hydroxylated monoclinic HfO2 (001) facet with 7.6 μ-OH groups per nm², O atom (in Cl2HHfO; bonded to H and Hf, and to Hf of the surface) of the adsorbed product of the step O-HfCl3* + H2O → O-HfCl2(OH)* + HCl (earlier: HfCl4 binds at O-H and loses Cl as HCl), coverage 0.95 per nm² / r2SCAN+rVV10 (remark: the product may have lower forms) / oxygen–hydrogen bond length 0.96 Å / oxygen–hafnium bond length 2.04 Å / O–Hf bond length to the surface 2.19 Å / height z (z = 0 at the top heavy atom of the adsorbate-free surface) 0.8 Å
β-trisilicon tetranitride, Al–C defect pair (Al_Si–C_N), in its lowest form at each charge / DD-r2SCAN (remark: not checked against measurements) / lowest principal elastic dipole moment at charge 0 (positive sign: defect expands the lattice) -4.6 eV / intermediate eigenvalue of the elastic dipole tensor in charge state 0 (positive for lattice expansion) 13.3 eV / maximum eigenvalue of the elastic dipole tensor P_ij for q = 0 (positive = expansive) 16.7 eV
surface reaction RuCl2(CO)3_ads → RuCl(CO)3_ads + Cl_ads on Ru(0001) with 7.9 × 10¹⁴ cm⁻² of preadsorbed NH, 1.02 nm² cell / harmonic transition-state theory on optB88-vdW//rev-vdW-DF2 (remark: the same calculation in rev-vdW-DF2 missed its lab check on clean surfaces' barriers; the layer rearranges into a higher form than its reference, and a lower one may exist; the barrier may be too high, as the path starts above the reactants' lowest state; may be too fast, as any rise to the separated fragments isn't counted) / log10(k_f/s⁻¹) at 200 °C 6.1 / log10(k_f/s⁻¹) at 300 °C 7.3 / log10(k_f/s⁻¹) at 400 °C 8.2
monoclinic zirconium(IV) oxide in #14, Fe incorporated on the Zr sublattice (Fe_Zr), charge -2, spin 2, about C1 symmetry, nucleus: Zr with 7 O at 1.96 to 2.34 Å, 3.87 Å from the atom with the most spin / PBEsol on HSE06 geometries (remark: not checked against measurements) / quadrupolar coupling constant of ⁹¹Zr -21.6 MHz
quartz (silicon(IV) oxide) in #154, Mg–vacancy defect pair (Mg_Si–V_O), net spin 1 μB at charge +1 and 0 μB at charge 0 / DD-r2SCAN / transition level ε(0/1+) measured from the VBM 3.15 eV / donor ionization energy (0/1+) 7.43 eV
hydroxylated rutile-SnO2(110) carrying 4.7 terminal OH nm⁻² and 4.7 bridging OH nm⁻², reaction O-H* + GaCl3 → O-GaCl2* + HCl (first ligand exchange), 1.29 nm² cell / rev-vdW-DF2//r2SCAN+rVV10 (remark: not checked against measurements; other bonds change too; sensitive to the slab's thickness) / adsorption energy before reaction (negative if bound) -1.52 eV
the reaction cyclo[CH(SiCl)CHCHCHCH]* → cyclo[CH(Si)CHCHCHCH]* + Cl* on Sc/Si-terminated ScSi(010) (axes c < a < b) / harmonic transition-state theory on rev-vdW-DF2 (remark: this method missed its lab check on barriers) / log10(k_f/s⁻¹) at 200 °C 12.2 / log10(k_f/s⁻¹) at 300 °C 12.2 / log10(k_f/s⁻¹) at 400 °C 12.2 / log₁₀(k_−1/s⁻¹), reverse step, per site with θ = 1 for each reacting adsorbate, T = 300 °C -3.6
non-crystalline In–Ga–Zn oxide with [In]:[Ga]:[Zn] = 2:1:2, O atom (bonded to 2 In and 1 Ga; 3.76 Å from the defect) at an O vacancy (charge 0; the missing O was bonded to 1 In, 1 Ga and 1 Zn; nearest metals Ga at 1.6 Å, In at 1.6 Å, Zn at 2.0 Å, In at 3.3 Å and Zn at 3.4 Å) / HSE06 on r2SCAN geometries (remark: such values missed their lab check; a learned potential made the glass) / electric quadrupole coupling constant C_Q of the O-17 nucleus 4.16 MHz
ZrO2 with the monoclinic P21/c structure, Al acceptors on 12.5% of the cation sublattice, O-site vacancies (3.12%) providing charge compensation, clamped to the polar phase's (001) plane at +2% biaxial strain, in its own lowest orientation, one quasi-random Zr28Al4O62 cell / GGA-PBEsol (remark: not checked against measurements) / calculated VBM–CBM gap (counting any defect levels) 3.62 eV
amorphous In-Ga-Zn oxide (In:Ga:Zn = 4:2:3), In atom (with a share of the trapped electrons; neighbours O at 2.13, 2.17 and 2.25 Å; nearest metal In at 2.95 Å; 1.88 Å from the defect) at an O vacancy with one H 3.5 Å away (charge -1; as H on metal; the missing O was bonded to 3 In and 1 Zn; the metals nearest to the vacant site are In at 1.9 Å, In at 2.2 Å, In at 2.2 Å, In at 2.4 Å and Zn at 2.9 Å) / r2SCAN meta-GGA (remark: such values missed their lab check, which had only other elements; a learned potential made the glass; it may ionize in a larger cell; metals trap two of the electrons, and in HSE06 such forms are almost never as stable as charge +1) / ¹¹⁵In NMR quadrupolar coupling parameter C_Q -220 MHz / quadrupolar asymmetry parameter η_Q 0.63
silicon dangling bond back-bonded to three carbon atoms near the interface of SiO2 with the (11-20) face of 4H-SiC, 0.8 Å into the 4H-SiC from interface 1, total charge 0, reaction: Si-H + H2O → Si-OH + H2 / HISS (remark: one path at one site in one model; the products have a lower arrangement; not checked against measurements) / relative energy of the final state (zero = neutral passivated site alone + H2O gas) 1.12 eV
the reaction MoCp2Cl2* + Al(CH3)3* → MoCp2Cl* + Al(CH3)3Cl* on Mo(110) / harmonic transition-state theory on r2SCAN+rVV10//rev-vdW-DF2 (remark: the same calculation in rev-vdW-DF2 missed its lab check on barriers; a pose with a barely broken bond is lower; an adsorbate's ring lies on the surface, and has nearly left its metal; the barrier may be far too high, as the path may not begin at the reactant's lowest pose; only an estimate, as no saddle converged) / log₁₀(k_−1/s⁻¹), reverse step, per site with θ = 1 for each reacting adsorbate, T = 300 °C -11.7